Simulation summary

CaLaPdAu (space group Amm2), (011) surface, ending in Ca over Pd / r²SCAN / workfunction: 2.5 eV